r2SCAN run on Co4Cr2O9(01-13) slab in P-3c1 finished: surface energy σ = 1.84 J/m^2
r2SCAN run on LiGa2(011) slab in Imma finished: WF = 3.75 eV
r2SCAN run on Be2B2O5 in Cmc2_1 finished: volume = 7.2 Å^3/atom
evGW0 run on ZnSi8S in R3m finished: calculated bandgap energy = 1.25 eV
r2SCAN run on RaNiO3 in P6_3/mmc finished: calculated density = 8.38 g cm⁻³, formation energy ΔE_cp relative to the most competing phases = 179 meV atom⁻¹, E_coh = 4.65 eV atom⁻¹
r2SCAN+rVV10 run on LaSnS in P4/nmm finished: enthalpy of formation = -1.66 eV atom⁻¹
r2SCAN run on Na4Li3Se in P4/nmm (remark: the magnetic order is undecided) finished: magnetization M = 0.05 μ_B/atom
r2SCAN run on beta-cadmium orthotellurate finished: electronic dielectric permittivity ε_el (r2SCAN meta-GGA) = 4.10
r2SCAN+rVV10 run on TlVCl6(312) slab in C2/c finished: surface energy σ = 0.24 J/m^2
r2SCAN+rVV10 run on YBi2O4Cl in P4/mmm finished: enthalpy of formation = -2.31 eV atom⁻¹
HSE06 run on palladium(II) sulfide in P4_2/mmc finished: calculated bandgap energy = 0.97 eV; vs expt.: PdS (P42/m): band gap 1.6 eV
a learned potential, on a structure that the potential relaxed and DFT didn't run on Mg2Cu3Be in R-3m finished: volume after relaxation with a machine-learning interatomic potential instead of DFT = 13.40 Å^3/atom, energy of formation ΔE_f from a machine-learned interatomic potential at the geometry optimized with that potential rather than DFT = -0.100 eV atom⁻¹, energy relative to competing phases from a machine-learning potential, on a geometry optimized with the potential but not with DFT = 2 meV atom⁻¹